crystal, method, remark, result
one adsorbed Cu atom on an Ru(10-10) substrate, RPBE, the same calculation in r2SCAN+rVV10 missed its lab check on barriers; the program warned about an electronic state; the slab's magnetism may be an artefact, lowest hopping diffusion barrier 0.250 eV; activation energy for adatom hopping in the second easiest direction 0.650 eV
one adsorbed Ti atom on an Cu(100) substrate, r²SCAN+rVV10, this method missed its lab check on barriers, lowest hopping diffusion barrier 0.381 eV; surface exchange barrier 0.888 eV